First-principles data

When a tetragonal ZrLaSi(100) slab (P4/nmm) (d_slab = 10.6 Å) is calculated with DFT-r2SCAN, the near-Fermi-level density of states (DOS, window half-width ≈ 0.2 eV) is 1.018 states/eV per atom.
We ran DFT-r2SCAN on a neutral nitrogen interstitial defect in tetragonal Ta₅BaO₈ (P4/m) (supercell size: 28 atoms) and found that its near-Fermi-level density of states (DOS, window half-width ≈ 0.4 eV) is 0.219 states/eV per atom.
When an orthorhombic Ca₂GeS₄(001) slab (Fddd) (d_slab = 11.3 Å) is calculated with DFT (LDA) (remark: doubtful: it includes the strain energy of another functional's geometry), the E_surf is 0.50 J m⁻².
When a neutral Zn vacancy (next to 4 Se) in MgZn3SSe3 (P3m1) (32-atom cell) is calculated with DFT-PBEsol, the computed largest gap near E_F is 1.511 eV and the computed highest occupied to lowest unoccupied eigenvalue gap is 0.000 eV.
We ran N12 on a tetragonal InNa₄Br₅(001) slab (I4/m) (d_slab = 12.2 Å) and found that its ionization potential is 5.00 eV.
When a neutral zinc vacancy in rhombohedral ZnNiIrSr (R3m) (supercell size: 32 atoms) is calculated with DFT-HSE06, the near-Fermi-level density of states (DOS, window half-width ≈ 0.4 eV) is 0.358 states/eV per atom.
When the (10-10) surface of TaIrAl (P-62m) (12.8 Å film) is calculated with DFT-r2SCAN, the mean NN distance is 2.609 Å, the slab thickness between the outermost nuclei is 10.98 Å and the shortest nearest-neighbor distance is 2.505 Å.
When substitutional arsenic on the germanium site (5-fold site) in monoclinic Pd₄La₃Ge₄ (C2/m) (1 of 12 replaced) is calculated with rev-vdW-DF2, the near-Fermi-level density of states (DOS, window half-width ≈ 0.4 eV) is 0.644 states/eV per atom.
We ran DFT-HSE06 on tetragonal Cr₅V₃ (P4/mmm) and found that its computed band-gap energy is 0.00 eV.
When tetragonal MgCa₃Ba₄ (P4/mmm) is calculated with DFT-r2SCAN (remark: doubtful: it relaxed to a cell whose proportions differ from the given one's by over 8%), the near-Fermi-level density of states (DOS, window half-width ≈ 0.4 eV) is 1.337 states/eV per atom.
When tetragonal TlK₂PO₄ (I4̄2m) is calculated with DFT-HSE06, the computed band-gap energy is 4.76 eV.
When a neutral Mg interstitial in CaMgZn2Al (I-4m2) (25-atom cell) is calculated with DFT-HSE06, the near-Fermi-level density of states (DOS, window half-width ≈ 0.4 eV) is 0.361 states/eV per atom.
We ran DFT-PBEsol on Sc substituting for Hf in HfZr3Bi4 (Pmmn) (1 in 4) and found that its a-axis length is 5.599 Å, its unit cell dimension b is 11.18 Å, its unit-cell edge length c is 6.267 Å, its ⟨d_NN⟩ (dopant site, 10-fold coordination) is 3.196 Å and its volume change per atom is 0.179 %.
When orthorhombic Cu₂SiS₃ (Cmc2₁) is calculated with DFT-r2SCAN, the a-axis length is 10.91 Å, the unit cell dimension b is 6.352 Å and the unit-cell edge length c is 6.043 Å. In the lab, it shows a = 3.684, c = 6.004 Å (high-temperature form, 298 K, on the paper's own axes).
We ran HISS on an ilmenite-type SnZnO₃(101̄1) slab (d_slab = 13.1 Å) and found that its ionization potential is 8.55 eV.
We ran HISS on rhombohedral Cu₂Ag₇ (R3̄) and found that its near-Fermi-level density of states (DOS, window half-width ≈ 0.2 eV) is 0.215 states/eV per atom.
When a hexagonal BeLiAs(112̄0) slab (P6₃mc) (d_slab = 3.8 Å) is calculated with DFT-HSE06, the ionization potential is 4.22 eV.
When MgZr3N (Cmcm) is calculated with DFT-PBEsol, the near-Fermi-level density of states (DOS, window half-width ≈ 0.4 eV) is 0.661 states/eV per atom.
When Ti6PdSb (Pm-3) is calculated with r2SCAN-L, the near-Fermi-level density of states (DOS, window half-width ≈ 0.4 eV) is 1.163 states/eV per atom.
We ran DFT-PBEsol on the (100) surface of Y5Bi4Se (I4/m) (4.8 Å film) and found that its computed band-gap energy is 0.00 eV.
When a L12 Ni₃Si(311) slab (d_slab = 5.2 Å) is calculated with DFT-PBEsol, the workfunction is 4.73 eV.
When a monoclinic PbCs₂Br₄(100) slab (C2/m) (d_slab = 18.7 Å) is calculated with DFT-HSE06, the ionization potential is 5.90 eV.
When MgScZrIr (F-43m) is calculated with DFT-PBEsol, the bulk modulus is 126 GPa.
When CoNiCu (P4/nmm) is calculated with DFT-PBEsol, the volume per atom is 10.7 Å^3/atom.